With r²SCAN, we obtain for RaAu (space group Cmcm) a bulk modulus of 30 GPa. With HSE06, we obtain for GeSiB2As4O13 (space group P1) an electronic permittivity of 2.31, a lowest optical vibration at Γ of 27 cm⁻¹ and a highest vibration at Γ, with the longitudinal shift of 1445 cm⁻¹. Calculations on Hf3V4O16 (space group P-1) with r²SCAN+U yield a shear modulus of 48 GPa and a Young's modulus of 129 GPa. Calculations on CaLu3CO3 (space group I4132) with r²SCAN yield a formation energy of -2.60 eV/atom. With r²SCAN+U, we obtain for Cu3GeTa3O11 (space group R-3c) a shear modulus of 66 GPa and a Young's modulus of 180 GPa. With r²SCAN+rVV10, we obtain for OsIrGeAs3 (space group Pm) a volume of 16.9 Å³/atom. With r²SCAN, we obtain for ZnSc8Ti9N18 (space group C2/m) a formation energy of -1.94 eV/atom. Calculations on CuCo2AuO4 (space group P-6m2) with r²SCAN+U yield a volume of 10.4 Å³/atom. With Boltzmann equation in PET-MAD, on a structure that the potential relaxed and DFT didn't, we obtain for Mg2ZnO3 (space group Immm) (temperature: 300) a mean lattice thermal conductivity at 300 K by the Boltzmann equation in a learned potential of 14.65 W/(m K), a lattice thermal conductivity in its best direction at 300 K by the Boltzmann equation in a learned potential of 15.80 W/(m K), a lattice thermal conductivity in its worst direction at 300 K by the Boltzmann equation in a learned potential of 13.81 W/(m K), a ratio of the best direction's lattice thermal conductivity to the worst's at 300 K by the Boltzmann equation in a learned potential of 1.14, a mean lattice thermal conductivity with one isotope of each element at 300 K by the Boltzmann equation in a learned potential of 14.99 W/(m K) and a mean width of the phonons, as a share of their frequency, at 300 K by the Boltzmann equation in a learned potential of 2.11 %. With r²SCAN, we obtain for CuAlCr2Rh2S8 (space group Imm2) a volume of 17.3 Å³/atom. With HSE06, we obtain for Tl2CdSiTe4 (space group I-42m) a net magnetic moment of 0.00 μB/atom. With r²SCAN, we obtain for the (10-14) Y7ZrW4N16 surface (space group R-3m) a work function of 4.43 eV.